Relaxed structures from a DFT study of one Ne atom on free-standing pristine monolayer InSe

They can include metastable forms, forms that only their symmetry keeps from distorting, and reference structures, such as a clean host or a free molecule. Many lattices were held, and may come from another functional. Learned potentials proposed many of the starting structures, and made any amorphous part.

A sheet (32 In, 1 Ne and 32 Se atoms), relaxed in r2SCAN+rVV10:
65
Lattice="16.0413 0 0 -8.0206 13.8922 0 0 0 19" pbc="T T F"
Se 2.006 1.157 5.436
Se 6.016 1.158 5.431
Se 10.026 1.158 5.432
Se 14.037 1.158 5.431
Se 0.001 4.63 5.431
Se 4.011 4.631 5.431
Se 8.021 4.631 5.432
Se 12.032 4.631 5.432
Se -2.004 8.104 5.43
Se 2.007 8.104 5.43
Se 6.017 8.105 5.432
Se 10.026 8.105 5.43
Se -4.011 11.578 5.435
Se 0.001 11.578 5.43
Se 4.012 11.578 5.432
Se 8.022 11.578 5.436
In -0.001 2.316 6.724
In 4.012 2.317 6.723
In 8.02 2.315 6.722
In 12.032 2.315 6.722
In -2.004 5.789 6.722
In 2.006 5.789 6.721
In 6.016 5.789 6.723
In 10.026 5.79 6.722
In -4.01 9.26 6.722
In 0.001 9.262 6.721
In 4.011 9.262 6.722
In 8.022 9.261 6.724
In -6.015 12.735 6.728
In -2.004 12.736 6.722
In 2.006 12.735 6.722
In 6.015 12.736 6.725
In 0.001 2.316 9.504
In 4.012 2.316 9.504
In 8.02 2.315 9.503
In 12.032 2.315 9.502
In -2.004 5.789 9.502
In 2.006 5.789 9.502
In 6.016 5.789 9.503
In 10.027 5.79 9.503
In -4.009 9.261 9.502
In 0.001 9.262 9.502
In 4.012 9.262 9.502
In 8.022 9.261 9.505
In -6.014 12.735 9.51
In -2.004 12.735 9.502
In 2.006 12.735 9.502
In 6.016 12.736 9.505
Se 2.006 1.161 10.795
Se 6.016 1.157 10.796
Se 10.027 1.158 10.793
Se 14.038 1.159 10.797
Se 0.002 4.632 10.794
Se 4.011 4.632 10.794
Se 8.022 4.631 10.793
Se 12.032 4.631 10.793
Se -2.003 8.104 10.793
Se 2.007 8.104 10.793
Se 6.016 8.104 10.794
Se 10.028 8.106 10.796
Se -4.007 11.575 10.795
Se 0.001 11.577 10.793
Se 4.011 11.577 10.794
Se 8.02 11.576 10.796
Ne -6.01 12.704 13.57

A sheet (32 In, 1 Ne and 32 Se atoms), relaxed in r2SCAN+rVV10:
65
Lattice="16.0413 0 0 -8.0206 13.8922 0 0 0 19" pbc="T T F"
Se 2.004 1.156 5.44
Se 6.013 1.157 5.435
Se 10.026 1.157 5.433
Se 14.037 1.156 5.439
Se -0.001 4.627 5.433
Se 4.01 4.628 5.431
Se 8.02 4.63 5.43
Se 12.031 4.629 5.431
Se -2.007 8.104 5.432
Se 2.005 8.104 5.431
Se 6.017 8.106 5.433
Se 10.024 8.106 5.434
Se -4.012 11.578 5.439
Se -0.001 11.579 5.434
Se 4.011 11.579 5.436
Se 8.021 11.578 5.44
In 0 2.315 6.732
In 4.009 2.315 6.728
In 8.02 2.315 6.723
In 12.03 2.315 6.726
In -2.005 5.788 6.722
In 2.004 5.788 6.72
In 6.015 5.788 6.72
In 10.025 5.788 6.72
In -4.011 9.261 6.726
In -0.001 9.261 6.722
In 4.01 9.262 6.723
In 8.02 9.262 6.729
In -6.016 12.735 6.734
In -2.006 12.735 6.728
In 2.005 12.735 6.727
In 6.016 12.733 6.732
In 0 2.317 9.513
In 4.01 2.317 9.51
In 8.021 2.317 9.504
In 12.03 2.316 9.507
In -2.006 5.789 9.504
In 2.005 5.79 9.501
In 6.015 5.789 9.501
In 10.024 5.79 9.501
In -4.011 9.262 9.507
In -0.001 9.262 9.503
In 4.009 9.262 9.504
In 8.019 9.264 9.51
In -6.017 12.736 9.516
In -2.005 12.737 9.509
In 2.005 12.735 9.508
In 6.015 12.735 9.513
Se 2.005 1.16 10.805
Se 6.017 1.16 10.799
Se 10.025 1.159 10.798
Se 14.034 1.159 10.801
Se 0.001 4.636 10.797
Se 4.01 4.635 10.796
Se 8.02 4.633 10.794
Se 12.028 4.634 10.794
Se -2.005 8.103 10.796
Se 2.004 8.104 10.794
Se 6.013 8.103 10.796
Se 10.025 8.103 10.797
Se -4.009 11.576 10.801
Se 0 11.576 10.797
Se 4.008 11.576 10.8
Se 8.019 11.577 10.807
Ne -1.957 3.496 13.57

A sheet (32 In, 1 Ne and 32 Se atoms), relaxed in r2SCAN+rVV10:
65
Lattice="16.0413 0 0 -8.0206 13.8922 0 0 0 19" pbc="T T F"
Se 2.07 1.12 6.719
Se 9.962 1.119 6.72
Se -2.005 8.177 6.721
Se 6.016 1.157 6.826
Se 4.012 4.622 6.815
Se 8.019 4.622 6.815
Se 2 8.108 6.815
Se 6.015 8.103 6.828
Se 10.031 8.108 6.814
Se -4.011 11.575 6.826
Se 0.001 11.575 6.827
Se 4.003 11.578 6.815
Se 8.028 11.579 6.813
Se 14.036 1.172 6.901
Se -0.013 4.623 6.902
Se 12.044 4.623 6.902
In 0.13 2.24 8.099
In 11.901 2.24 8.1
In 4.001 2.305 8.103
In 8.03 2.305 8.104
In 2.022 5.797 8.115
In 6.016 5.779 8.109
In 10.009 5.797 8.115
In -2.005 5.938 8.101
In -3.998 9.258 8.103
In -0.012 9.257 8.104
In 4.003 9.265 8.109
In 8.027 9.265 8.107
In -6.012 12.747 8.102
In -2.005 12.733 8.112
In 2.002 12.746 8.104
In 6.016 12.715 8.114
Ne -2.006 3.472 9.504
In 0.13 2.24 10.902
In 11.901 2.239 10.903
In 4.001 2.305 10.895
In 8.03 2.304 10.896
In 2.021 5.796 10.886
In 6.016 5.779 10.89
In 10.01 5.796 10.887
In -2.005 5.938 10.904
In -3.998 9.257 10.896
In -0.012 9.257 10.897
In 4.003 9.264 10.89
In 8.028 9.265 10.888
In -6.012 12.747 10.894
In -2.005 12.733 10.886
In 2.002 12.746 10.896
In 6.015 12.715 10.885
Se 14.036 1.171 12.1
Se -0.012 4.622 12.101
Se 12.043 4.622 12.102
Se 6.016 1.157 12.172
Se 4.013 4.622 12.185
Se 8.019 4.621 12.185
Se 2 8.108 12.185
Se 6.016 8.103 12.17
Se 10.031 8.108 12.184
Se -4.011 11.576 12.172
Se 0.001 11.575 12.173
Se 4.003 11.578 12.184
Se 8.029 11.578 12.183
Se 2.071 1.119 12.28
Se 9.961 1.118 12.281
Se -2.005 8.179 12.281

A sheet (32 In, 1 Ne and 32 Se atoms), relaxed in r2SCAN+rVV10:
65
Lattice="16.0413 0 0 -8.0206 13.8922 0 0 0 19" pbc="T T F"
Ne -1.934 3.575 5.411
Se 2.004 1.156 8.219
Se 6.015 1.158 8.221
Se 10.024 1.158 8.222
Se 14.033 1.157 8.218
Se 0 4.632 8.223
Se 4.009 4.632 8.223
Se 8.02 4.631 8.225
Se 12.028 4.632 8.223
Se -2.006 8.102 8.223
Se 2.004 8.103 8.224
Se 6.013 8.102 8.224
Se 10.025 8.102 8.224
Se -4.012 11.574 8.221
Se -0.001 11.575 8.222
Se 4.008 11.575 8.222
Se 8.018 11.575 8.219
In -0.002 2.314 9.509
In 4.008 2.315 9.511
In 8.019 2.315 9.515
In 12.03 2.316 9.512
In -2.006 5.787 9.514
In 2.004 5.788 9.517
In 6.014 5.788 9.517
In 10.025 5.788 9.519
In -4.011 9.26 9.514
In -0.002 9.26 9.516
In 4.009 9.261 9.515
In 8.019 9.261 9.513
In -6.018 12.732 9.51
In -2.007 12.734 9.511
In 2.003 12.735 9.513
In 6.013 12.734 9.511
In -0.001 2.315 12.291
In 4.009 2.315 12.292
In 8.019 2.315 12.296
In 12.03 2.315 12.294
In -2.006 5.787 12.296
In 2.004 5.788 12.297
In 6.014 5.788 12.298
In 10.025 5.788 12.299
In -4.011 9.262 12.295
In -0.001 9.261 12.297
In 4.01 9.262 12.296
In 8.02 9.262 12.294
In -6.017 12.734 12.292
In -2.007 12.735 12.292
In 2.004 12.735 12.294
In 6.015 12.735 12.292
Se 2.004 1.157 13.582
Se 6.013 1.157 13.585
Se 10.025 1.157 13.586
Se 14.036 1.157 13.584
Se -0.001 4.629 13.586
Se 4.009 4.629 13.587
Se 8.019 4.63 13.589
Se 12.031 4.629 13.588
Se -2.006 8.103 13.587
Se 2.005 8.104 13.588
Se 6.015 8.105 13.587
Se 10.024 8.105 13.587
Se -4.012 11.578 13.585
Se -0.002 11.578 13.585
Se 4.01 11.578 13.585
Se 8.02 11.578 13.585
